Simulation summary

PET-OMat-S (machine-learned potential) predicts that CoAgCu2 in Pmm2 (-1.6% uniaxial strain along [001]) has an average volume per atom of 13.2 Å3/atom. PBE+U predicts that LiMnRuO4 in Imma has an a of 5.895 Å, a unit-cell parameter b of 5.949 Å and a lattice parameter c of 8.920 Å.